First-principles data

At the r2SCAN+rVV10 level, a shorted capacitor of wurtzite Al0.67Sc0.33N (0001) on Pt(111) and under Ti(0001) (8 cation planes thick, ordered alloy with zigzag chains of the rarer cation, fcc Pt and hcp Ti strained to fit the film, single domain, polarized away from the top interface) (remark: not checked against measurements; an electrode reconstructed; an interface reacted) shows a through-thickness electric field in the film (positive along P, negative against it) of 6.8 MV/cm. According to RPBE on r2SCAN+rVV10 geometries, a shorted capacitor of wurtzite Al0.86Sc0.14N (0001) between Ta-ended TaN(111) electrodes (8 cation planes thick, ordered alloy with zigzag chains of the rarer cation, rock-salt TaN strained to fit the film, abrupt single-domain model) (remark: not checked against measurements; an electrode reconstructed) has a through-thickness electric field in the film (positive along P, negative against it) of 1.0 MV/cm. According to LDA on r2SCAN+rVV10 geometries, a shorted capacitor of polar (Pca21) HfO2 (001) between W(110) electrodes (8 cation planes thick, bcc W strained to fit the film, abrupt single-domain model, polarization counted from cubic fluorite, with 1/2 H added for each outermost cation at its top interface, polarized away from the top interface) (remark: not checked against measurements) has a through-thickness electric field in the film (positive along P, negative against it) of 1.6 MV/cm. According to RPBE on r2SCAN+rVV10 geometries, the Ru/o-ZrO2/Ru stack in short circuit ((111)-oriented Pca2_1 film, (0001)-oriented metal) (6 cation planes thick, hcp Ru strained to fit the film, abrupt single-domain model, polarization counted from cubic fluorite, with 1/2 O removed and 1/2 N added for each outermost cation at its top interface, polarized away from the top interface) (remark: not checked against measurements) has a through-thickness electric field in the film (positive along P, negative against it) of 1.9 MV/cm. At the RPBE on r2SCAN+rVV10 geometries level, the W/o-Hf0.5Zr0.5O2/W stack in short circuit ((001)-oriented Pca2_1 film, (110)-oriented metal) (8 cation planes thick, ordered alloy, bcc W strained to fit the film, single domain, polarization counted from cubic fluorite, with Ga in place of all the outermost cations and 1/2 O removed for each outermost cation at its top interface, polarized toward the top interface) (remark: not checked against measurements; an interface reacted) shows a through-thickness electric field in the film (positive along P, negative against it) of 1.9 MV/cm. According to LDA on r2SCAN+rVV10 geometries, a short-circuited HfN(111)/Ga0.67Sc0.33N(0001)/HfN(111) capacitor with a wurtzite film and N-terminated electrodes (monodomain ordered-alloy ferroelectric (zigzag minority-cation chains) 8 cation layers thick, B1 HfN constrained to its in-plane lattice, abrupt interfaces) (remark: not checked against measurements; an electrode reconstructed) has a through-thickness electric field in the film (positive along P, negative against it) of -7.9 MV/cm. According to TASK on r2SCAN+rVV10 geometries, a shorted capacitor of tetragonal (P4mm) PbZr0.5Ti0.5O3 (001) between Pt(001) electrodes (16 cation planes thick, ending in (Zr,Ti)O2 below and PbO above, ordered alloy, fcc Pt strained to fit the film, abrupt single-domain model, polarized away from the top interface) (remark: not checked against measurements) has a through-thickness electric field in the film (positive along P, negative against it) of -4.0 MV/cm. According to r2SCAN+rVV10, an MFM capacitor at 0 V (ferroelectric: tetragonal P4mm KNbO3 (001), both electrodes: Au (001)) (16-cation-plane film, NbO2-terminated at the bottom and KO-terminated at the top, Au (fcc) strained to the film in-plane lattice, sharp interfaces, single domain, polarization up, toward the top electrode) (remark: not checked against measurements; sensitive to the k-mesh; a band edge is near the Fermi level in r2SCAN+rVV10, so carriers may spill into the film) has a through-thickness electric field in the film (positive along P, negative against it) of 3.8 MV/cm. According to r2SCAN+rVV10, an MFM capacitor at 0 V (ferroelectric: tetragonal P4mm PbZr0.5Ti0.5O3 (001), both electrodes: Ir (001)) (17 cation planes, (Zr,Ti)O2 outer planes, ordered alloy, electrodes of fcc Ir strained to the film lattice, abrupt interfaces and one polar domain) (remark: not checked against measurements; carriers spilled into the film in r2SCAN+rVV10, so barriers and fields reflect a pinned band edge, not the interface) has a through-thickness electric field in the film (positive along P, negative against it) of -3.7 MV/cm. According to LDA on r2SCAN+rVV10 geometries, a wurtzite AlN(0001) film sandwiched between two Ag(001) electrodes under short-circuit boundary conditions (8-cation-layer film, fcc Ag electrodes strained to the film's lattice, monodomain, sharp interfaces) (remark: not checked against measurements; the electrode is strained by up to 7.0%; an electrode reconstructed) has a through-thickness electric field in the film (positive along P, negative against it) of -8.0 MV/cm. According to TASK on r2SCAN+rVV10 geometries, a wurtzite Al0.67Sc0.33N(0001) film sandwiched between two Mo(110) electrodes under short-circuit boundary conditions (8 cation planes thick, ordered alloy with zigzag chains of the rarer cation, bcc Mo strained to fit the film, abrupt single-domain model, with 1/3 N removed for each outermost cation at its top interface, polarized away from the top interface) (remark: not checked against measurements) has a through-thickness electric field in the film (positive along P, negative against it) of 4.0 MV/cm. At the PBEsol on r2SCAN+rVV10 geometries level, an MFM capacitor at 0 V (ferroelectric: Pca21 Hf0.5Zr0.5O2 (111), both electrodes: Rh (111)) (6 cation planes thick, ordered alloy, fcc Rh strained to fit the film, abrupt single-domain model, polarization counted from cubic fluorite, with 1 O removed for each outermost cation at its top interface, polarized toward the top interface) (remark: not checked against measurements) shows a through-thickness electric field in the film (positive along P, negative against it) of -3.2 MV/cm. At the TASK on r2SCAN+rVV10 geometries level, the TiN/o-Hf0.5Zr0.5O2/TiN stack in short circuit ((001)-oriented Pca2_1 film, Ti-terminated (111) electrodes) (single-domain ordered-alloy slab with 10 cation planes, rock-salt-structured TiN strained to match it, abrupt contacts, P = 0 for cubic fluorite) (remark: not checked against measurements; the film became distorted at an interface) shows a through-thickness electric field in the film (positive along P, negative against it) of -2.7 MV/cm. According to RPBE on r2SCAN+rVV10 geometries, a wurtzite Al0.67Sc0.33N(0001) film sandwiched between two W(110) electrodes under short-circuit boundary conditions (8 cation planes thick, ordered alloy with zigzag chains of the rarer cation, bcc W strained to fit the film, abrupt single-domain model, with 1/3 N added for each outermost cation at its top interface, polarized toward the top interface) (remark: not checked against measurements) has a through-thickness electric field in the film (positive along P, negative against it) of 3.5 MV/cm. At the r2SCAN+rVV10 level, the Cr/o-ZrO2/Cr stack in short circuit ((001)-oriented Pca2_1 film, (110)-oriented metal) (8-cation-layer film, bcc-Cr strained to the film lattice, abrupt monodomain model, polarization referenced to the cubic fluorite phase) (remark: not checked against measurements) shows a through-thickness electric field in the film (positive along P, negative against it) of -1.1 MV/cm. At the PBEsol on r2SCAN+rVV10 geometries level, a shorted capacitor of wurtzite Al0.67Sc0.33N (0001) on Pt(111) and under W-ended WN(0001) (8 cation planes thick, ordered alloy with zigzag chains of the rarer cation, fcc Pt and NiAs-type WN strained to fit the film, abrupt single-domain model, polarized away from the top interface) (remark: not checked against measurements) shows a through-thickness electric field in the film (positive along P, negative against it) of 7.8 MV/cm. At the PBEsol on r2SCAN+rVV10 geometries level, the MoN/o-Hf0.5Zr0.5O2/MoN stack in short circuit ((001)-oriented Pca2_1 film, N-terminated (0001) electrodes) (8-cation-plane slab with ordered cations, MoN in the NiAs structure epitaxially strained to the slab, atomically abrupt contacts, no domain walls, zero of polarization at cubic fluorite) (remark: not checked against measurements; the electrode is strained by up to 8.1%; an electrode reconstructed) shows a through-thickness electric field in the film (positive along P, negative against it) of 3.9 MV/cm. At the PBEsol on r2SCAN+rVV10 geometries level, a wurtzite Al0.86B0.14N(0001) film sandwiched between two Ta(111) electrodes under short-circuit boundary conditions (8 cation planes thick, ordered alloy with zigzag chains of the minority cation, bcc Ta strained to the film, single domain) (remark: not checked against measurements; an electrode reconstructed; an interface reacted) shows a through-thickness electric field in the film (positive along P, negative against it) of -2.0 MV/cm. According to r2SCAN+rVV10, a short-circuited ZrN(111)/Ga0.67Sc0.33N(0001)/ZrN(111) capacitor with a wurtzite film and Zr-terminated electrodes (monodomain ordered-alloy slab of 8 cation planes, minority cations forming zigzag chains, NaCl-structure ZrN strained to be commensurate with the slab) (remark: not checked against measurements; an interface reacted; carriers spilled into the film in r2SCAN+rVV10, so barriers and fields reflect a pinned band edge, not the interface) has a through-thickness electric field in the film (positive along P, negative against it) of 7.8 MV/cm. At the RPBE on r2SCAN+rVV10 geometries level, a shorted capacitor of tetragonal (P4mm) BaTiO3 (001) between Al(001) electrodes (16 cation planes thick, ending in TiO2 below and BaO above, fcc Al strained to fit the film, started as one domain, polarized toward the top interface, polarity named as it started) (remark: not checked against measurements; the film split into two opposed domains, so its polarization and field are only means; an electrode reconstructed; carriers spilled into the film in r2SCAN+rVV10, so barriers and fields reflect a pinned band edge, not the interface; rough, as the potential in the film isn't linear) shows a through-thickness electric field in the film (positive along P, negative against it) of -1.3 MV/cm. According to r2SCAN+rVV10, a shorted ferroelectric capacitor with P4mm PbTiO3(001) meeting the terminal Co plane of CoAl(001) at both interfaces (16 cation planes thick, TiO2 bottom and PbO top terminations, CoAl electrodes in the CsCl structure coherently strained to the film, atomically sharp monodomain model, downward polarization (away from the top interface)) (remark: not checked against measurements; sensitive to spin; carriers spilled into the film in r2SCAN+rVV10, so barriers and fields reflect a pinned band edge, not the interface) has a through-thickness electric field in the film (positive along P, negative against it) of -3.1 MV/cm. According to r2SCAN+rVV10, a wurtzite AlN(0001) film sandwiched between two Pt(111) electrodes under short-circuit boundary conditions (8 cation planes thick, fcc Pt strained to fit the film, abrupt single-domain model, with 1/3 N removed for each outermost cation at its top interface, polarized away from the top interface) (remark: not checked against measurements; an electrode reconstructed) has a through-thickness electric field in the film (positive along P, negative against it) of 2.9 MV/cm. According to r2SCAN+rVV10, the W/o-ZrO2/W stack in short circuit ((001)-oriented Pca2_1 film, (110)-oriented metal) (8 cation planes thick, bcc W strained to fit the film, abrupt single-domain model, polarization counted from cubic fluorite, with 1/2 O added and 1/2 H added for each outermost cation at its top interface, polarized away from the top interface) (remark: not checked against measurements) has a through-thickness electric field in the film (positive along P, negative against it) of 2.6 MV/cm. According to PBEsol on r2SCAN+rVV10 geometries, a shorted capacitor of tetragonal (P4mm) PbTiO3 (001) between O-ended IrO2(110) electrodes (11 cation planes thick, ending in PbO, rutile IrO2 strained to fit the film, single domain) (remark: not checked against measurements; an electrode reconstructed; an interface reacted) has a through-thickness electric field in the film (positive along P, negative against it) of -1.6 MV/cm.